ScPd2ZnGa2 intermetallic (P-3m1) by r2SCAN meta-GGA -> reflectivity for light of wavelength 450 nm 43 %, reflectivity for light of wavelength 550 nm 53 %, reflectivity for light of wavelength 633 nm 68 %, reflectivity for light of wavelength 650 nm 68 %
HfRhGe (hafnium rhodium germanide) (Pnma) by r2SCAN meta-GGA -> reflectivity for light of wavelength 450 nm 47 %, reflectivity for light of wavelength 550 nm 50 %, reflectivity for light of wavelength 633 nm 53 %, reflectivity for light of wavelength 650 nm 54 %
NdRu3B2 (neodymium ruthenium boride) (P6/mmm) by r2SCAN meta-GGA -> reflectivity for light of wavelength 450 nm 44 %, reflectivity for light of wavelength 550 nm 43 %, reflectivity for light of wavelength 633 nm 56 %, reflectivity for light of wavelength 650 nm 58 %
Sr2MgAu2Zn intermetallic (Ibam) by r2SCAN meta-GGA -> reflectivity for light of wavelength 450 nm 67 %, reflectivity for light of wavelength 550 nm 60 %, reflectivity for light of wavelength 633 nm 59 %, reflectivity for light of wavelength 650 nm 60 %
Ta2Al3 intermetallic (Fdd2) by r2SCAN meta-GGA -> reflectivity for light of wavelength 450 nm 48 %, reflectivity for light of wavelength 550 nm 48 %, reflectivity for light of wavelength 633 nm 48 %, reflectivity for light of wavelength 650 nm 48 %
WMn4Al3 intermetallic (P4/mmm) by r2SCAN meta-GGA -> reflectivity for light of wavelength 450 nm 50 %, reflectivity for light of wavelength 550 nm 50 %, reflectivity for light of wavelength 633 nm 55 %, reflectivity for light of wavelength 650 nm 56 %
SrNiGa (C2/m) by r2SCAN meta-GGA -> reflectivity for light of wavelength 450 nm 51 %, reflectivity for light of wavelength 550 nm 56 %, reflectivity for light of wavelength 633 nm 56 %, reflectivity for light of wavelength 650 nm 55 %
LaHf4N6 (lanthanum hafnium nitride) (Cmcm) by r2SCAN meta-GGA -> reflectivity for light of wavelength 450 nm 24 %, reflectivity for light of wavelength 550 nm 18 %, reflectivity for light of wavelength 633 nm 14 %, reflectivity for light of wavelength 650 nm 13 %
ZrTa2 intermetallic (P63/mmc) by r2SCAN meta-GGA -> reflectivity for light of wavelength 450 nm 61 %, reflectivity for light of wavelength 550 nm 59 %, reflectivity for light of wavelength 633 nm 59 %, reflectivity for light of wavelength 650 nm 59 %
Y2SnSi (yttrium tin silicide) (P21/m) by r2SCAN meta-GGA -> reflectivity for light of wavelength 450 nm 45 %, reflectivity for light of wavelength 550 nm 44 %, reflectivity for light of wavelength 633 nm 41 %, reflectivity for light of wavelength 650 nm 41 %
Ca3Cu2Zn2Bi4 intermetallic (P-3m1) by r2SCAN+rVV10 -> reflectivity for light of wavelength 450 nm 53 %, reflectivity for light of wavelength 550 nm 55 %, reflectivity for light of wavelength 633 nm 53 %, reflectivity for light of wavelength 650 nm 51 %
TaV2N (tantalum vanadium nitride) (C2/m) by r2SCAN meta-GGA -> reflectivity for light of wavelength 450 nm 54 %, reflectivity for light of wavelength 550 nm 56 %, reflectivity for light of wavelength 633 nm 56 %, reflectivity for light of wavelength 650 nm 56 %